Calculated properties

When the band of the Si-H stretch of SiH bonded to three Si (3 modes per cell) beside the reacting site before the step SiHCl3(g) → SiHCl2* + Cl* (at two bonded surface atoms (bare Si and bare Si)) on Si(110) with adsorbed H covering the rest of the surface (1.3 nm² surface cell) is calculated with r2SCAN+rVV10, the intensity-weighted ⟨ν̃_harm⟩ is 2149 cm^-1, the anharmonicity-corrected wavenumber (Morse model) is 2070 cm^-1 and the harmonic frequency of the deuterated isotopologue (D replacing H) is 1546 cm^-1.
We ran ωB97M-V/C-PCM//B3LYP-D4 on Si–Sn oxidation by HO2⁻(aq) in SiGeSn modeled as the SiF3-SnH3 cluster (with 3 extra water molecules treated explicitly, 1 mol L⁻¹ etchant, oxidation via a multistep mechanism) (remark: this method missed its lab check; the change with temperature is unreliable) and found that its per-bond log10 TST rate (rate in s⁻¹) for 1 M etchant at T = 80 °C is 6.5.
When an O atom (bonded to 2 Ga and 1 Zn; 2.57 Å from the defect) at an O vacancy with one H 4.0 Å away (charge -1; as H on metal; the missing O was bonded to 2 Ga and 2 Zn; the metals nearest to the vacant site are Ga at 1.3 Å, Zn at 1.8 Å, Zn at 2.1 Å, Zn at 3.2 Å and Zn at 3.4 Å) in a-GaZnO (Ga:Zn = 1:1) is calculated with DFT-r2SCAN (remark: such values missed their lab check; a learned potential made the glass; metals trap two of the electrons), the ¹⁷O quadrupole coupling constant (C_Q) is 4.35 MHz and the quadrupole asymmetry parameter η is 0.47.
We ran a collision-limit estimate on PBE0-D3(BJ) on the gas-phase reaction AlMeCl2(NH2Me) → AlMeCl2 + MeNH2 (remark: not checked against measurements) and found that its upper bound on log10(k∞/s⁻¹) at 200 °C is 2.1, its upper bound on log10(k∞/s⁻¹) at 300 °C is 5.0 and its upper bound on log10(k∞/s⁻¹) at 400 °C is 7.0.
When an La atom inserted into amorphous HfSiO4 (total charge +3, E_F halfway between the band edges, sample mean over cells with the metal at each cell's lowest-energy site) is calculated with r2SCAN+rVV10 on r2SCAN geometries (remark: not checked against measurements; a learned potential made the glass; the glass settled further in some cells), the solution energy referenced to bulk La is -5.36 eV and the solution energy relative to a free La atom is -9.57 eV.
When the half-reaction [WOF3(H2O)2](aq) + H⁺(aq) + e⁻ ⇌ [WF3(OH)(H2O)2](aq) is calculated with ωB97M-V/C-PCM//B3LYP-D4 with no outer waters (remark: the same calculation in ωB97M-V/SMD missed its lab check), the standard potential E° vs. SHE is -0.74 V.
We ran rev-vdW-DF2 on SiClCH3* → SiCH3* + Cl* on Co/Si-terminated CoSi2(110) and found that its d_TS(Si-Cl), breaking bond is 2.62 Å, its rigid-slab imaginary frequency at the first-order saddle point, given as a positive number is 105 cm^-1, its net Bader charge of the adsorbate at the transition state is -0.18 e and its zero-point energy correction to the forward activation energy is -0.02 eV.
When oxygen interstitial in the subsurface region of PtSi(011) (Si-terminated) (b < a < c, O adlayer at 5.1 nm⁻² (4/cell), most weakly held adatom, most stable subsurface site (≤ 2.37 Å), coadsorbed atoms left on the surface) is calculated with r2SCAN+rVV10 on rescaled rev-vdW-DF2 geometries (remark: the same calculation in rev-vdW-DF2 missed its lab check on pure metals; the layer reconstructs the surface, and other reconstructions may be lower; a whole plane shifted sideways, so it may depend on the slab's size; metastable, as a structure with a displaced host atom lies over 1 eV lower), the energy relative to adsorbed O is 2.99 eV.